DFT results

We ran r²SCAN+rVV10 on a Ni atom (bonded to 4 P) of gaseous tetrakis(trifluorophosphine)nickel (Ni(PF3)4) (isolated molecule) and found that its bond length d(Ni-P) is 2.07 Å.